crystal	symmetry	case	theory	remark	E_vac − E_F [eV]	measured
Pb3Si2C	I-4m2	(100) surface, 6.2 Å film	RPBE	-	3.87	-
CoNiB2	Pmn21	(1 0 0) face, 5.9 Å film	LDA	-	5.47	-
Ta2Nb2C3	R3m	(11-20) face, 4.7 Å film	PBEsol	-	3.93	-
CoNiGeSi	Pmn21	(0 1 0) face, 10.5 Å film	PBEsol	-	4.79	-
Ti4MoN5	C2/m	(1 0 0) face, 8.6 Å film	PBEsol	-	4.03	-
Ti3CN2	P-3m1	(10-10) face, 10.4 Å film	PBEsol	-	3.86	-
BiVP2Br2	Pm	2D slab, 1 layer	PBE+D3(BJ)	doubtful	5.43	-
ordered Zr0.5Ti0.5Si2	Amm2	(0 1 0) face, 5.4 Å film	LDA	-	4.60	-
niobium diarsenide (NbAs2)	C2/m	(1 0 0) face, 12.3 Å film	PBEsol	-	4.74	-
SnSb2Te4	-	P substituting for Te (6-fold site) in a sheet, 25% P	PBEsol	-	4.84	-
WC-type TaC	P-6m2	(11-20) surface, 6.0 Å film	r2SCAN+SOC	-	4.02	TaC (Fm-3m): work function = 3.8 eV
TiNiSi4	R-3m	(11-20) face, 7.3 Å film	PBE	-	4.54	-